First-principles data

formula	case	theory	remark	result
amorphous HfO2 with 6.7 OH per nm²	reaction O-H* + Hf(NMe2)4 → O-Hf(NMe2)3* + HNMe2 (Hf(NMe2)4 = tetrakis(dimethylamido)hafnium) at a full inhibitor layer of CF3C2H4SH (bound by CF3C2H4SH + OH* → C3H4SF3* + H2O; 3.3 per nm²), 1.19 nm² cell, gas at 10 Pa	transition-state theory on optB88-vdW//r2SCAN+rVV10	not checked against measurements; an unconfirmed saddle; one patch of a glass that a learned potential made; with estimated vibrations	Arrhenius parameter Ea for the rate constant from the adsorbed state at 250 °C 0.68 eV; log10 of the surface reaction rate constant relative to the adsorbed state, k in s⁻¹, T = 250 °C 0.6; log10 of the rate constant of the reverse reaction in s⁻¹ at 250 °C 10.8; decadic logarithm of the reaction probability per incident molecule at 250 °C -9.3
SiO2(101) (α-cristobalite, OCH3 coverage 4.9 nm⁻²)	reaction OMe* + HfCl4 → Cl* + HfCl3(OMe), 1.63 nm² cell, gas at 10 Pa	transition-state theory on r2SCAN+rVV10	this method missed its lab check on sticking probabilities	Arrhenius parameter Ea for the rate constant from the adsorbed state at 250 °C 1.38 eV; lg(A/s⁻¹) for the forward reaction of the adsorbed reactant, T = 250 °C 11.3; log10 of the surface reaction rate constant relative to the adsorbed state, k in s⁻¹, T = 250 °C -2.0; log10 of the rate constant of the reverse reaction in s⁻¹ at 250 °C 8.9; decadic logarithm of the reaction probability per incident molecule at 250 °C -9.8
bare W(110)	reaction Hf(MeCp)2Me2 → C14H19Hf* + H* (by C-H scission; Hf(MeCp)2Me2 = dimethylbis(methylcyclopentadienyl)hafnium) at a full inhibitor layer of aniline (bound by aniline → C6H6N* + ½ H2; 2.7 per nm²), less one molecule per cell,, 1.48 nm² cell, gas at 10 Pa	transition-state theory on rev-vdW-DF2//r2SCAN+rVV10	not checked against measurements; with estimated vibrations	Arrhenius parameter Ea for the rate constant from the adsorbed state at 250 °C 0.18 eV; log10 of the surface reaction rate constant relative to the adsorbed state, k in s⁻¹, T = 250 °C 9.6; log10 of the rate constant of the reverse reaction in s⁻¹ at 250 °C 3.9; decadic logarithm of the reaction probability per incident molecule at 250 °C -0.3